Relaxed structures from a DFT study of Hg on Ge's site in GeO2 (P42/mnm)

They can include metastable forms, forms that only their symmetry keeps from distorting, and reference structures, such as a clean host or a free molecule. Many lattices were held, and may come from another functional. Learned potentials proposed many of the starting structures, and made any amorphous part.

A supercell with the defect (47 Ge, 1 Hg and 96 O atoms, net moment 2 μB), relaxed in HSE06:
144
Lattice="0 8.8233 8.6103 8.8233 0 -8.6103 0 8.8233 -8.6103" pbc="T T T"
O 7.459 7.459 -14.334
O 7.974 5.271 -12.915
Ge 6.62 6.62 -12.904
O 5.271 7.974 -12.915
O 7.966 9.68 -12.867
Ge 8.819 4.414 -11.483
O 7.469 7.469 -11.465
Ge 4.414 8.819 -11.483
O 5.761 10.176 -11.474
O 7.47 11.885 -11.474
O 3.564 9.682 -10.055
O 5.266 12.381 -10.051
O 7.965 14.083 -10.055
O 7.965 5.259 -10.04
Ge 6.615 6.615 -10.041
O 5.259 7.965 -10.04
O 7.967 9.679 -10.032
Ge 6.612 11.034 -10.043
O 7.486 3.032 -8.61
Ge 4.412 4.412 -8.61
O 5.759 5.759 -8.61
O 3.032 7.487 -8.61
O 7.468 7.468 -8.61
Ge 4.405 8.827 -8.61
O 5.759 10.179 -8.61
O 7.468 11.887 -8.61
Ge 8.819 13.241 -8.61
Ge 6.596 2.227 -7.157
O 5.262 3.561 -7.178
O 3.562 5.262 -7.178
O 7.965 5.259 -7.18
Ge 2.227 6.596 -7.157
Ge 6.615 6.615 -7.18
O 5.259 7.965 -7.18
O 3.564 9.682 -7.166
O 7.967 9.679 -7.189
Ge 6.612 11.034 -7.178
O 5.266 12.381 -7.169
O 7.965 14.083 -7.166
Ge 2.241 11.064 -7.149
Ge 6.582 15.405 -7.149
O 7.914 0.909 -6.974
O 0.909 7.914 -6.974
O 7.469 7.469 -5.756
O 5.732 1.376 -5.72
O 3.062 3.062 -5.743
O 7.447 3.091 -5.72
Ge 4.412 4.412 -5.732
Ge 8.819 4.414 -5.738
O 1.376 5.732 -5.72
O 5.761 5.761 -5.743
O 3.091 7.447 -5.72
Ge 0 8.823 -5.658
Ge 4.414 8.819 -5.738
O 1.365 10.188 -5.723
O 5.761 10.176 -5.746
O 3.07 11.893 -5.724
O 7.47 11.885 -5.746
Ge 4.412 13.235 -5.739
O 5.753 14.576 -5.724
O 7.966 9.68 -4.354
Ge 6.611 2.212 -4.294
O 5.263 3.56 -4.301
O 3.56 5.263 -4.301
O 7.974 5.271 -4.306
Ge 2.212 6.611 -4.294
Ge 6.62 6.62 -4.317
O 0.857 7.966 -4.257
O 5.271 7.974 -4.306
O 3.552 9.673 -4.304
Ge 2.203 11.026 -4.294
Ge 6.611 11.035 -4.316
O 0.849 12.375 -4.304
O 5.263 12.384 -4.309
O 3.56 14.086 -4.309
O 3.07 3.07 -2.886
Ge 4.412 4.412 -2.871
O 1.353 5.761 -2.864
O 5.753 5.753 -2.886
O 3.062 7.47 -2.864
O 7.459 7.459 -2.887
Ge 4.409 8.827 -2.872
O 1.354 10.178 -2.855
O 5.732 10.199 -2.89
O 3.062 11.885 -2.867
O 7.447 11.914 -2.89
Ge 0.004 13.233 -2.872
Ge 4.412 13.235 -2.879
O 1.376 14.555 -2.89
O 5.762 14.585 -2.867
O 3.091 16.271 -2.89
Ge 0 8.823 -2.837
O 7.914 9.733 -1.637
O 0.91 16.737 -1.637
Ge 2.241 2.241 -1.462
Ge 6.582 6.582 -1.462
Ge 6.596 11.05 -1.454
Ge 2.227 15.42 -1.454
O 0.858 3.564 -1.444
O 3.557 5.266 -1.441
Ge 2.211 6.612 -1.432
O 0.856 7.967 -1.421
O 5.259 7.965 -1.444
O 3.564 9.681 -1.43
Ge 2.208 11.032 -1.43
O 0.858 12.387 -1.43
O 5.262 12.385 -1.433
O 3.562 14.085 -1.433
Hg 0 0 0
O 1.456 1.456 0
O 3.09 3.09 0
Ge 0.004 4.405 0
Ge 4.412 4.412 0
O 5.733 5.733 0
O 1.356 5.759 0
O 7.368 7.368 0
O 3.064 7.468 0
Ge 0 8.823 0
Ge 4.418 8.819 0
O 1.355 10.178 0
O 5.791 10.16 0
O 3.064 11.888 0
O 1.337 14.615 0
O 0.858 3.564 1.444
O 3.557 5.266 1.441
Ge 2.211 6.612 1.432
O 0.856 7.967 1.421
O 5.259 7.965 1.444
O 3.564 9.681 1.43
Ge 2.208 11.031 1.43
O 0.858 12.387 1.43
Ge 0 8.823 2.837
O 1.353 5.761 2.864
O 3.062 7.47 2.864
Ge 4.409 8.827 2.872
O 1.354 10.177 2.855
Ge 0.004 13.233 2.873
Ge 2.212 6.611 4.294
O 0.857 7.966 4.257
O 3.552 9.673 4.304
Ge 2.203 11.026 4.294
O 0.85 12.375 4.304
Ge 0 8.823 5.658
O 1.365 10.188 5.723
